{"formula": "HfAsP(100)", "sg": "P4/nmm", "case": "3.6 Å film", "xc": "DFT (PBEsol)", "conduction band minimum below the vacuum level [eV]": 4.72}
{"formula": "MgCd2SSe2(100)", "sg": "Immm", "case": "7.8 Å film", "xc": "DFT (PBEsol)", "conduction band minimum below the vacuum level [eV]": 4.80}
{"formula": "VTe2", "sg": "R3m", "case": "sheet, 4 layers", "xc": "r2SCAN+D3(BJ)", "remark": "doubtful", "conduction band minimum below the vacuum level [eV]": 5.05}
{"formula": "gadolinium niobate(001)", "sg": "I41/a", "case": "11.0 Å film", "xc": "DFT (PBEsol)", "conduction band minimum below the vacuum level [eV]": 4.09}
{"formula": "Ga3AlN2P2", "sg": "R3m", "case": "(11-20) surface, 8.8 Å film", "xc": "r2SCAN meta-GGA", "conduction band minimum below the vacuum level [eV]": 4.47}
{"formula": "CsOsNO3", "sg": "Pnma", "case": "(010) surface, 7.3 Å film", "xc": "r2SCAN+D3(BJ)-ATM", "conduction band minimum below the vacuum level [eV]": 3.88}
{"formula": "AuPS2", "sg": "Pm", "case": "freestanding sheet, 1 layer", "xc": "HSEsol", "remark": "doubtful", "conduction band minimum below the vacuum level [eV]": 3.72}
{"formula": "CaAl2O4", "sg": "P21/m", "case": "(010) surface, 7.5 Å film", "xc": "HSE06 hybrid DFT", "conduction band minimum below the vacuum level [eV]": 1.05}
{"formula": "calcium metagermanate(11-20)", "sg": "R-3", "case": "10.3 Å film", "xc": "vdW-DF3-opt2", "conduction band minimum below the vacuum level [eV]": 3.37}
{"formula": "InAlSbAs", "sg": "P3m1", "case": "(11-20) surface, 4.3 Å film", "xc": "DFT (PBEsol)", "conduction band minimum below the vacuum level [eV]": 3.72}
{"formula": "K4ZnSb2(11-20)", "sg": "R-3m", "case": "14.8 Å film", "xc": "r2SCAN+rVV10", "conduction band minimum below the vacuum level [eV]": 2.31}
{"formula": "La3CuO6", "case": "slab model of the (110) surface, about 10 Å thick (on the ordered crystal's own axes), with Se for the outermost O", "xc": "OFR2", "conduction band minimum below the vacuum level [eV]": 5.09}